Simulation summary

DFT-HSE06 run on Y4SiGeTe2 [P2/m], Se substituting for Te (site 1 of 2), 1 in 8 finished: DOS near EF (about ±0.4 eV) = 0.114 states/eV per atom
DFT-HSE06 run on Mg5Zn2In [Fmmm], Cd substituting for In, 1 in 4 finished: DOS near EF (about ±0.4 eV) = 0.320 states/eV per atom
DFT-PBEsol run on SrCuCo2F8 [Cmmm], (010) surface, 3.6 Å film finished: largest atomic spin magnetic moment = 2.777 μ_B
DFT-r2SCAN run on chromium gallium carbide [#166], Va(Ga)^0 defect, 28-atom supercell finished: DOS near EF (about ±0.4 eV) = 0.662 states/eV per atom, spin polarization near the Fermi level = 11.38 %, net spin magnetic moment per cell = 16 μ_B, largest atomic spin magnetic moment = 1.471 μ_B
DFT-r2SCAN run on ZnTi3CN [#164], B(C) defect, 1 of 8 replaced finished: DOS near EF (about ±0.4 eV) = 0.443 states/eV per atom
DFT-PBEsol run on ZnNi2Sc [#123], Va(Sc)^0 defect, pure-element reservoirs, 32-atom supercell finished: formation energy = 3.40 eV
PBEsol+D3 run on Lu2O2Se [P-3m1], (11-20) surface, 5.6 Å film finished: E_vac − E_CBM = 2.46 eV
r²SCAN+rVV10 run on NiZrGe [#62], (001)-oriented surface, 14.6 Å thick film finished: E_surf = 2.74 J m-2
DFT-r2SCAN run on PtLa6Se5 [#12] finished: average volume per atom = 28.6 Å³/atom
DFT-PBEsol run on Fe3LaSr2O9 [#164] finished: magnetization M = 0.64 μ_B/atom
DFT-HSE06 run on SiC2N4 [#224], Ag(Si) defect, 1 of 4 replaced finished: calculated widest band gap in the vicinity of the Fermi level = 3.320 eV, calculated HOMO-LUMO gap = 0.377 eV, net spin magnetic moment per cell = 1 μ_B, largest atomic spin magnetic moment = 0.084 μ_B
DFT-r2SCAN run on Au2MnMg [#225] finished: magnetization M = 1.07 μ_B/atom